We ran r2SCAN meta-GGA on phosphorus-site arsenic (As_P) (3-fold site) in Al5BN4P2 (P3m1, trigonal) (1 out of 8) and found that its electronic density of states near the Fermi level (within about 0.4 eV) is 0.094 states/eV per atom.
We ran r2SCAN meta-GGA on a neutral As-on-W antisite (6-fold site) in W2As3 (C2/m) (30-atom cell) and found that its electronic density of states near the Fermi level (within about 0.4 eV) is 0.365 states/eV per atom.
When nitrogen-site carbon (C_N) (next to 4 Nb and 2 Ta) in ordered Ta0.5Nb0.5N (Pmm2, orthorhombic) (with 25% carbon) is calculated with DFT (PBE), the electronic density of states near the Fermi level (within about 0.4 eV) is 0.339 states/eV per atom.
When Ni6AuCu2Sn3 (P-3m1) is calculated with r2SCAN+rVV10, the electronic density of states near the Fermi level (within about 0.4 eV) is 0.510 states/eV per atom.
We ran DFT (PBE) on arsenic-site silicon (Si_As) in Hf3As2S3 (P-62m, hexagonal) (1 out of 6) and found that its electronic density of states near the Fermi level (within about 0.4 eV) is 0.231 states/eV per atom.
When Ga4Na (I4/mmm, tetragonal) is calculated with r2SCAN meta-GGA, the electronic density of states near the Fermi level (within about 0.4 eV) is 0.214 states/eV per atom.
When a neutral S vacancy (site 2 of 3) in Sn2S3Te (P3m1) (24-atom cell) is calculated with rev-vdW-DF2, the electronic density of states near the Fermi level (within about 0.4 eV) is 0.334 states/eV per atom.
When a neutral hydrogen interstitial defect (H_i) in hcp aluminum (36-atom supercell) is calculated with r2SCAN meta-GGA, the electronic density of states near the Fermi level (within about 0.4 eV) is 0.375 states/eV per atom.
When bromine-site sulfur (S_Br) in GaLa3Br3 (Pm-3m, cubic) (1 out of 12) is calculated with DFT (PBE), the electronic density of states near the Fermi level (within about 0.4 eV) is 0.340 states/eV per atom.
We ran GFN1-xTB (tight binding) on the neutral selenium vacancy (V_Se) (site 2 of 2) in ordered NbS1.5Se0.5 (P3m1, trigonal) (36-atom supercell) and found that its electronic density of states near the Fermi level (within about 0.4 eV) is 1.005 states/eV per atom.
We ran DFT (PBE) on oxygen-site nitrogen (N_O) in ruthenium(IV) oxide (RuO2) (P42/mnm, tetragonal) (1 out of 16) and found that its electronic density of states near the Fermi level (within about 0.4 eV) is 0.633 states/eV per atom.
We ran DFT-LDA on Al8N5P3 (P3m1, trigonal) and found that its electronic density of states near the Fermi level (within about 0.4 eV) is 0.070 states/eV per atom.
We ran vdW-DF-cx on L12 LaTl3 (Pm-3m) and found that its electronic density of states near the Fermi level (within about 0.4 eV) is 0.403 states/eV per atom.
We ran TPSS on germanium-site aluminum (Al_Ge) in GST124 (GeSb2Te4) (R-3m, rhombohedral) (1 out of 4) and found that its electronic density of states near the Fermi level (within about 0.4 eV) is 0.448 states/eV per atom.
When Ti2CN (Imm2) is calculated with DFT-LDA (remark: doubtful), the electronic density of states near the Fermi level (within about 0.4 eV) is 0.617 states/eV per atom.
We ran r2SCAN meta-GGA on VTi2N3 (I4/mmm, tetragonal) and found that its electronic density of states near the Fermi level (within about 0.4 eV) is 0.534 states/eV per atom.
When a neutral indium antisite on the arsenic site (In_As) in AlInAsSb (R3m, rhombohedral) (28-atom supercell) is calculated with PW91, the electronic density of states near the Fermi level (within about 0.4 eV) is 0.439 states/eV per atom.
We ran PW91 on Nb3Sb (Pm-3n, cubic) and found that its electronic density of states near the Fermi level (within about 0.4 eV) is 0.614 states/eV per atom.
When Ni2Pd (P-3m1, trigonal) is calculated with DFT (PBEsol), the electronic density of states near the Fermi level (within about 0.4 eV) is 1.484 states/eV per atom, the spin polarization around the Fermi energy is -63.22 % and the max. atomic spin moment ms is 0.744 μB.
When SnAgAu2 (P-6m2, hexagonal) is calculated with DFT (PBE), the electronic density of states near the Fermi level (within about 0.4 eV) is 0.444 states/eV per atom.
We ran DFT (PBEsol) on a neutral silicon antisite on the tin site (Si_Sn) (site 2 of 4) in Sn2Si5 (R3m, rhombohedral) (42-atom supercell) and found that its electronic density of states near the Fermi level (within about 0.4 eV) is 0.077 states/eV per atom.
When a neutral S interstitial in GeSSe (P3m1) (24-atom cell) is calculated with r2SCAN+rVV10 (remark: doubtful), the electronic density of states near the Fermi level (within about 0.4 eV) is 0.234 states/eV per atom.
When PbSi5Ge6 (P3m1, trigonal) is calculated with DFT (PBEsol), the electronic density of states near the Fermi level (within about 0.4 eV) is 0.113 states/eV per atom.
We ran SCAN on LiInO (P4/mmm, tetragonal) (at a (001) biaxial strain of -1.5%, indices referred to the ordered structure's axes) and found that its electronic density of states near the Fermi level (within about 0.4 eV) is 0.152 states/eV per atom.